PBEsol predicts that Ga3Hf3Zn (space group No. 12) (remark: without LO-TO splitting) has a highest-frequency Γ mode without LO–TO splitting of 263 cm⁻¹. PBEsol gives InAu3Sn (space group Pmmn) (remark: without LO-TO splitting) a highest-frequency Γ mode without LO–TO splitting of 170 cm⁻¹. MACE-MPA-0 (machine-learned potential) predicts that CoCuInSc (space group No. 216) (remark: without LO-TO splitting) has a highest-frequency Γ mode without LO–TO splitting of 203 cm⁻¹. PBEsol predicts that CHf2N2V (space group No. 156) (remark: without LO-TO splitting) has a highest-frequency Γ mode without LO–TO splitting of 647 cm⁻¹. PBEsol predicts that Ag3Zn3Ga2 (space group C2/m) (remark: without LO-TO splitting) has a highest-frequency Γ mode without LO–TO splitting of 218 cm⁻¹. MACE-MPA-0 (machine-learned potential) gives CrMnTiV (space group No. 216) (remark: without LO-TO splitting) a highest-frequency Γ mode without LO–TO splitting of 254 cm⁻¹. MACE-MPA-0 (machine-learned potential) predicts that La2SbTe3 (space group No. 129) (remark: without LO-TO splitting) has a highest-frequency Γ mode without LO–TO splitting of 151 cm⁻¹. PET-OMat-S (machine-learned potential) predicts that KLi2Sb (space group No. 59) (remark: without LO-TO splitting) has a highest-frequency Γ mode without LO–TO splitting of 386 cm⁻¹. PET-OMAD-S (machine-learned potential) gives AuRh4Ti3 (space group No. 166) (remark: without LO-TO splitting) a highest-frequency Γ mode without LO–TO splitting of 297 cm⁻¹. PBEsol gives Ir5Ta4Zn (space group No. 123) (remark: without LO-TO splitting) a highest-frequency Γ mode without LO–TO splitting of 222 cm⁻¹. PET-OMat-S (machine-learned potential) predicts that LiFeCl4 (space group I-4) (remark: doubtful: it relaxed to a cell whose proportions differ from the given one's by over 8%; without LO-TO splitting) has a highest-frequency Γ mode without LO–TO splitting of 356 cm⁻¹. PET-OMAD-S (machine-learned potential) gives NaPRb2 (space group No. 194) (remark: without LO-TO splitting) a highest-frequency Γ mode without LO–TO splitting of 169 cm⁻¹.